Calculated properties

| compound | case | theory | remark | result |
|---|---|---|---|---|
| reaction Ru(CH2CHCHCH2)(PhEt)* → Ru(PhEt)* + CH2CHCHCH2* on Ru(10-15) precovered with 1.2 PhEt per nm² | 1.69 nm² cell, PhEt: ethylbenzene | optB88-vdW//rev-vdW-DF2 | the same calculation in rev-vdW-DF2 missed its lab check on clean surfaces' barriers; the barrier may be too high, as the path starts above the reactants' lowest state; the saddle has no imaginary mode on a rigid slab | E_TS relative to the gas-phase reactant -4.22 eV |
| reaction Ni(iPr-amd)2* → Ni(CH3CH(CH3)NC(CH2)NCH(CH3)CH3)(iPr-amd)* + H* on Ni/Si-terminated NiSi(111) precovered with 0.6 iPr-amd per nm² | 1.54 nm² cell, iPr-amd: N,N'-diisopropylacetamidinate | RPBE//rev-vdW-DF2 | - | E_TS relative to the gas-phase reactant 3.09 eV |
| the reaction N2O* → NO* + N* on Mo(110) precovered with 10.7 CO per nm² | 1.12 nm² cell | optB88-vdW//rev-vdW-DF2 | the same calculation in rev-vdW-DF2 missed its lab check on clean surfaces' barriers; the barrier may be too high, as the path starts above the reactants' lowest state; any barrier to entering the layer is left out | E_TS relative to the gas-phase reactant -0.68 eV |
| dissociation of WO₂Cl₂* into WOCl₂* and O* on the Si-terminated (112) surface of tetragonal WSi₂ precovered with 12.1 O atoms/nm² | slab area 1.24 × 10⁻¹⁴ cm² per cell | rev-vdW-DF2 | this method missed its lab check on clean surfaces' barriers; the barrier may be far too high, as the path may not begin at the reactant's lowest pose; the surface itself rearranges; the layer rearranges into a higher form than its reference, and a lower one may exist; may include a further rebuilding of the surface; only an estimate, as no saddle converged | E_TS relative to the gas-phase reactant -0.78 eV; transition-state destabilisation relative to the clean surface, both energies referenced to the gas (positive = less stable) 1.07 eV |
| loss of one H atom from adsorbed Ir(CH₂CHCH₂)₃ to the Ir(211) surface, leaving Ir(CH₂CHCH₂)₂(CH₂CHCH)* and H*, at a hydrogen precoverage of 5.5 atoms per nm² | slab area 1.82 × 10⁻¹⁴ cm² per cell | r²SCAN+rVV10//rev-vdW-DF2 | the same calculation in rev-vdW-DF2 missed its lab check on clean surfaces' barriers; the barrier may be too high, as the path starts above the reactants' lowest state; any barrier to entering the layer is left out | E_TS relative to the gas-phase reactant -3.74 eV |
| the reaction Si3H8* → SiH3SiHSiH3* + H* on Si-terminated NiSi2(111) precovered with 15.6 Ni per nm² | 1.15 nm² cell | r²SCAN+rVV10//rev-vdW-DF2 | the same calculation in rev-vdW-DF2 missed its lab check on clean surfaces' barriers; the barrier may be far too high, as the path may not begin at the reactant's lowest pose | E_TS relative to the gas-phase reactant -3.32 eV |
| the reaction Rh(MeCp)(chd)* → Rh(MeCp)* + chd* on Rh(211) precovered with 7.9 O per nm² | 1.78 nm² cell, chd: 1,3-cyclohexadiene | RPBE//rev-vdW-DF2 | the barrier may be too high, as the path starts above the reactants' lowest state; the surface itself rearranges; the layer rearranges into a higher form than its reference, and a lower one may exist | E_TS relative to the gas-phase reactant 3.24 eV |
| the reaction Co(tmeda)Cl2* → Co(CH3N(CH2)CH2CH2N(CH3)CH3)Cl2* + H* on Si-terminated CoSi2(111) precovered with 6.1 Co per nm² | 1.49 nm² cell, tmeda: tetramethylethylenediamine | RPBE//rev-vdW-DF2 | the barrier may be too high, as the path starts above the reactants' lowest state | E_TS relative to the gas-phase reactant 0.95 eV |